Calculations on tetragonal Ga5P4Sb (I-4m2, no. 119) with r2SCAN (remark: doubtful) yield a lowest ω_opt(Γ) (< 0 if imaginary) of 57.90 1/cm.

Calculations on tetragonal Ba2FeO2F2 (I4/mmm, no. 139) (on the lattice of Sr2FeO2F2) with PBEsol+SOC yield a total magnetic moment per atom of 0.46 μB/atom.

With r2SCAN, we obtain for monoclinic Ba3SrZn2S6 (Cm, no. 8) a mass density of 4.229 g/cm3, an average nearest-neighbor distance ⟨dNN⟩ of 2.717 angstrom, a lattice parameter along the a axis of 21.33 angstrom, a lattice parameter b of 4.051 angstrom, a cell parameter along the c axis of 7.937 angstrom and an angle β between the conventional lattice vectors a and c of 109.6 deg.

Calculations on rhombohedral Na2ScO6Cl (R-3, no. 148) with MACE-MPA-0 (machine-learned potential) yield an average volume per atom of 11.1 A^3/atom.

Calculations on trigonal Li2BaSrP2 (P-3m1, no. 164) with PBEsol yield a CBM effective mass of 0.45 m0.

Calculations on cubic Sr2Au (Fm-3m, no. 225) with r2SCAN+SOC yield a density of states within about 0.2 eV of the Fermi energy of 1.044 states/eV per atom and a mean carrier speed at the Fermi energy of 3.254 10⁵ m/s.

With r2SCAN, we obtain for monoclinic Cs2ScBiTe4 (P2/m, no. 10) a static k value of 19.7.

Calculations on tetragonal AuGaTe2 (I-42d, no. 122) with PET-OMat-S+D3(BJ) (machine-learned potential) yield a formation enthalpy of -0.16 eV/atom.

Calculations on trigonal BaSrSeSO8 (P3m1, no. 156) (-0.5% biaxial strain in the (10-10) plane) with r2SCAN yield a cell parameter along the c axis of 7.995 angstrom, a mass density of 3.617 g/cm3, an average nearest-neighbor distance ⟨dNN⟩ of 1.736 angstrom, a d_min(Se–first shell) of 1.638 angstrom, a largest Se–ligand distance in the first coordination shell of 1.642 angstrom and an out-of-plane strain normal to (10-10) of 0.656 %.

With r2SCAN, we obtain for tetragonal Ti4TaCu3 (P4/mmm, no. 123) an average volume per atom of 15.1 A^3/atom.

Calculations on rhombohedral In3Ga4P6As (R3m, no. 160) (+3% biaxial strain in the (0001) plane, other dimensions held) with MACE-MPA-0+D3(BJ) (machine-learned potential) yield a lowest ω_opt(Γ) (< 0 if imaginary) of 33.21 1/cm.

Calculations on trigonal Zr2SSeTe2 (P3m1, no. 156) (at 1.5 GPa) with HSE06+D3(BJ) yield a lowest ω_opt(Γ) (< 0 if imaginary) of 37.96 1/cm.

Calculations on hexagonal SrRhSb (P63/mmc, no. 194) with PET-OMAD-S (machine-learned potential) yield an average volume per atom of 25.9 A^3/atom.

Calculations on monoclinic CaY2S3O (Cm, no. 8) with vdW-DF2 yield an average volume per atom of 24.1 A^3/atom.

Calculations on NiIn4 (Pm-3m) with PBEsol yield an average volume per atom of 23.8 A^3/atom.

Calculations on tetragonal MoPt2Ag (P4/mmm, no. 123) with PBEsol yield a lowest ω_opt(Γ) (< 0 if imaginary) of 92.52 1/cm.

With MS-PBEl, we obtain for rhombohedral CdMgSSe (R3m, no. 160) (-0.75% biaxial strain in the (0001) plane) a strain energy Es of 1.125 meV atom⁻¹ and an average of the two in-plane principal stresses (tension taken as positive) of -0.692 GPa.

With r2SCAN, we obtain for orthorhombic Cu2SiTe3 (Imm2, no. 44) a mass density of 5.720 g/cm3, an average nearest-neighbor distance ⟨dNN⟩ of 2.537 angstrom, a lattice parameter along the a axis of 4.229 angstrom, a lattice parameter b of 12.50 angstrom, a cell parameter along the c axis of 5.908 angstrom and a mean bond length between the Te site and its 4 nearest neighbours of 2.568 angstrom. When Cu2SiTe3 (cubic) is measured, the density is 5.47 g/cm³ (possibly tetragonal).

With LDA, we obtain for tetragonal MgHgS2 (P-4m2, no. 115) (at 2 GPa) a calculated minimum direct band gap of 1.176 eV.

With MS2, we obtain for orthorhombic Ca2PdPtGa4Sn2 (Amm2, no. 38) (remark: doubtful: it includes the strain energy of another functional's geometry) a formation enthalpy of -0.61 eV/atom.

Calculations on tetragonal GeS2 (germanium disulfide) (I-42d, no. 122) (at 4 GPa) with HSE06 yield a calculated energy gap of 3.17 eV. In the lab, GeS2 (amorphous) at ambient pressure shows an optical gap of 3.2 eV (298 K, approximate).

Calculations on monoclinic Tl3TeBr (C2/m, no. 12) (-3% biaxial strain in the (100) plane) with r2SCAN yield a lowest ω_opt(Γ) (< 0 if imaginary) of 14.68 1/cm.

With HSE06+D3(BJ), we obtain for trigonal Ge3S4Se2 (P3m1, no. 156) (remark: doubtful: it includes the strain energy of another functional's geometry) a formation enthalpy of -0.30 eV/atom.

With HSE06, we obtain for cubic Be4SeO7 (F-43m, no. 216) (on the lattice of Be4TeO7) a calculated energy gap of 1.51 eV.

With PET-OMat-S (machine-learned potential), we obtain for TiWCN (I41md) an average volume per atom of 10.2 A^3/atom.

With r2SCAN, we obtain for GaAl3N3P (Amm2) (-1% uniaxial strain along [010]) a lattice parameter along the a axis of 3.293 angstrom, a lattice parameter b of 6.631 angstrom, a cell parameter along the c axis of 9.289 angstrom, a mass density of 3.662 g/cm3, an average nearest-neighbor distance ⟨dNN⟩ of 1.981 angstrom and a d_min(P–first shell) of 2.171 angstrom.

Calculations on D019 MoRh3 (P63/mmc) with HSE06 yield a formation enthalpy of -0.31 eV/atom.

Calculations on tetragonal WRh (P4/mmm, no. 123) with HSE06 yield a density of states within about 0.2 eV of the Fermi energy of 0.336 states/eV per atom and a mean carrier speed at the Fermi energy of 10.23 10⁵ m/s.

With SCAN+rVV10, we obtain for hexagonal Li2Ba2PAs (P-6m2, no. 187) a hole effective mass (harmonic mean over directions) of 0.333 m0.

With HISS, we obtain for tetragonal InTiAl2Sb4 (I-4, no. 82) (remark: doubtful) a calculated energy gap of 1.41 eV.

With PBEsol, we obtain for Ag2HgGeSe4 (I-4) a VRH shear modulus G of 14.48 GPa, a Hill-averaged Young's modulus of 39.99 GPa, a single-crystal elastic constant C11 of 68.28 GPa, a single-crystal elastic constant C12 of 50.26 GPa, a single-crystal elastic constant C13 of 50.28 GPa and a single-crystal elastic constant C33 of 65.69 GPa.

Calculations on tetragonal Ag2ZnPbTe4 (I-4, no. 82) with r2SCAN yield a density of states within about 0.2 eV of the Fermi energy of 0.139 states/eV per atom.